Simulation summary

1. ScPt2Ga7 [I4/mmm], -1.2% biaxial strain in the (110) plane: PBEsol (remark: doubtful) elastic strain energy 2.334 meV per atom